Simulation summary

Calculations on orthorhombic Cs3Br2Cl (#71) with r2SCAN+rVV10 yield a mean Bader charge (Cs) of 0.84 e, a mean Bader charge (Br) of -0.83 e and a mean Bader charge (Cl) of -0.86 e.
With DFT-r2SCAN, we obtain for tetragonal Ag2PtMg (#123) a mean Bader charge (Mg) of 1.61 e, a mean Bader charge (Pt) of -1.14 e and a mean Bader charge (Ag) of -0.24 e.
Calculations on orthorhombic CoTiAs (#62) with DFT-r2SCAN yield a mean Bader charge (Ti) of 1.40 e, a mean Bader charge (Co) of -0.28 e and a mean Bader charge (As) of -1.13 e.
Calculations on monoclinic CuLu2B4O10 (#14) with r2SCAN+U yield a mean Bader charge (Lu) of 2.26 e, a mean Bader charge (Cu) of 1.23 e, a mean Bader charge (B) of 2.43 e and a mean Bader charge (O) of -1.55 e.